{"compound": "MgIn2HfO6", "space_group": "R3", "system": "Si substituting for In (site 1 of 2), 1 in 8", "method": "DFT (PBEsol)", "substitution energy [eV]": -1.0}
{"compound": "Ru5CuAl6", "space_group": "C2/m", "system": "Pb substituting for Al (next to 6 Al, 2 Cu and 6 Ru), 1 in 12", "method": "AM05", "remark": "doubtful: it includes the strain energy of another functional's geometry", "substitution energy [eV]": 2.8}
{"compound": "FeCoNi₂", "space_group": "#6", "method": "MACE-MPA-0 (machine-learned potential)", "remark": "doubtful: it relaxed to a cell whose proportions differ from the given one's by over 8%", "formation energy [eV atom⁻¹]": 0.0}
{"compound": "K2Ag2TiSe4", "space_group": "C222", "system": "neutral Ti vacancy, 36-atom cell", "method": "r2SCAN meta-GGA", "remark": "doubtful: the moment doesn't fit the electron count, so bands are partly filled on this k-mesh", "net μ_spin per cell [Bohr magnetons]": 3.561, "largest single-site spin moment (m_max) [Bohr magnetons]": 0.460}
{"compound": "Ti2Ni2AlBi", "space_group": "I-42d", "method": "r2SCAN meta-GGA", "calculated direct band gap [eV]": 0.596}
{"compound": "Zn3Sn2O7", "space_group": "Cmc21", "system": "neutral H interstitial, 48-atom cell, from the pure elements", "method": "r2SCAN meta-GGA", "E_form [eV]": 0.9}
{"compound": "URuB4", "space_group": "Cmmm", "system": "(010) surface, 4.7 Å film", "method": "HSE06 hybrid DFT", "calculated band gap [eV]": 0.0}
{"compound": "MgHg2MnTe4", "space_group": "P-4m2", "method": "r²SCAN+rVV10", "largest single-site spin moment (m_max) [Bohr magnetons]": 4.572}
{"compound": "LiAuS₂", "space_group": "#12", "system": "(100) face, film 10.1 angstroms in thickness", "method": "MS0", "ionisation energy [eV]": 6.2}
{"compound": "C", "space_group": "#191", "system": "Hᵢ× center, 72-atom cell, μ_i = μ_i(pure element)", "method": "rev-vdW-DF2", "E_form [eV]": 2.8}
{"compound": "CsO", "space_group": "#64", "system": "S_O center, sublattice concentration 1/16", "method": "r²SCAN+rVV10", "calculated widest gap in the density of states around E_F [eV]": 2.178, "calculated HOMO-LUMO energy gap ΔE_HL [eV]": 2.178}
{"compound": "SrZnSi", "space_group": "P63/mmc", "system": "(11-20) surface, 6.4 Å film", "method": "r²SCAN+D3(BJ)", "density of states N(E) averaged over approximately E_F ± 0.2 eV [states/eV per atom]": 0.394}
{"compound": "Y₈ZnAl₂", "space_group": "#12", "system": "(100) face, film 8.8 angstroms in thickness", "method": "r2SCAN meta-GGA", "vacuum work function [eV]": 3.2}
{"compound": "CaLa₂Zn₃", "space_group": "#123", "system": "Zn_La× center, supercell of 24 atoms", "method": "HISS", "density of states N(E) averaged over approximately E_F ± 0.4 eV [states/eV per atom]": 0.613}
{"compound": "Ti₂VO₆", "space_group": "#136", "method": "PBEsol+DMFT", "long-time d-shell moment in the paramagnet (maximum over sites) [Bohr magnetons]": 0.937, "max. d-shell μ_inst [Bohr magnetons]": 1.534}
{"compound": "HfNi4Au", "space_group": "F-43m", "system": "neutral Ni vacancy, 24-atom cell", "method": "r2SCAN meta-GGA", "density of states N(E) averaged over approximately E_F ± 0.4 eV [states/eV per atom]": 0.768}
{"compound": "CoPdNi", "space_group": "#156", "method": "BEEF-vdW", "density of states N(E) averaged over approximately E_F ± 0.4 eV [states/eV per atom]": 1.225, "spin polarization ratio near the Fermi energy [%]": -64.81, "largest single-site spin moment (m_max) [Bohr magnetons]": 1.838}
{"compound": "Sb₂SeTe₂", "space_group": "#10", "system": "two-dimensional (2D) nanosheet, 3L", "method": "DFT-LDA", "ionisation energy [eV]": 5.1}
{"compound": "La₂Ir₂Pt₂P₃", "space_group": "#119", "system": "As_P center (5-fold site), sublattice concentration 1/12", "method": "DFT (PBEsol)", "remark": "doubtful: it relaxed to a cell whose proportions differ from the given one's by over 8%", "density of states N(E) averaged over approximately E_F ± 0.4 eV [states/eV per atom]": 0.351}
{"compound": "Cd₅ZnO₆", "space_group": "#12", "method": "r²SCAN+SOC", "calculated HOMO-LUMO energy gap ΔE_HL [eV]": 0.195}
{"compound": "trirutile ZnTa₂O₆", "system": "Nb_Zn center, sublattice concentration 1/4", "method": "DFT (PBEsol)", "remark": "doubtful: the moment doesn't fit the electron count, so bands are partly filled on this k-mesh", "net μ_spin per cell [Bohr magnetons]": 1.68, "largest single-site spin moment (m_max) [Bohr magnetons]": 0.607}
{"compound": "Ti5Ru", "space_group": "P4/mmm", "method": "r2SCAN meta-GGA", "calculated band gap [eV]": 0.0}
{"compound": "VRh₄Pt₄", "space_group": "#139", "system": "(110) face, film 17.3 angstroms in thickness", "method": "r2SCAN meta-GGA", "surface formation energy [J m-2]": 2.1}
{"compound": "MoCrC", "space_group": "P3m1", "system": "(11-20) surface, 4.4 Å film", "method": "r2SCAN meta-GGA", "vacuum work function [eV]": 4.1}
{"compound": "GdMnO₃", "space_group": "#62", "method": "DFT (PBEsol)", "remark": "not the ground state", "largest single-site spin moment (m_max) [Bohr magnetons]": 6.866}
{"compound": "CaZr2Pd9", "space_group": "P4/mmm", "system": "neutral Zr vacancy, 24-atom cell", "method": "HSE06 hybrid DFT", "density of states N(E) averaged over approximately E_F ± 0.4 eV [states/eV per atom]": 0.432}
{"compound": "MgCd₂STe₂", "space_group": "#156", "method": "HSEsol", "electron band mass [m₀]": 0.16}
{"compound": "Hf3Zr2Ti2N7", "space_group": "C2/m", "method": "DFT (PBEsol)", "density of states N(E) averaged over approximately E_F ± 0.4 eV [states/eV per atom]": 0.381}
{"compound": "SrLaCoH₆", "space_group": "#216", "system": "Laᵢ× center, supercell of 36 atoms", "method": "HSEsol", "density of states N(E) averaged over approximately E_F ± 0.4 eV [states/eV per atom]": 0.057, "spin polarization ratio near the Fermi energy [%]": 79.55, "largest single-site spin moment (m_max) [Bohr magnetons]": 1.515}
{"compound": "Ti₄CoGe₃", "space_group": "#140", "method": "SevenNet-0 (machine-learned potential)", "bulk modulus B_0 [GPa]": 144}
{"compound": "ZrMo3S5Te3", "space_group": "P3m1", "system": "neutral S interstitial, 36-atom cell", "method": "r²SCAN+D3(BJ)", "largest displacement of a host atom [Å]": 1.444}
{"compound": "Y₂VIr₃", "space_group": "#166", "method": "DFT (PBEsol)", "volume [Å^3/atom]": 17}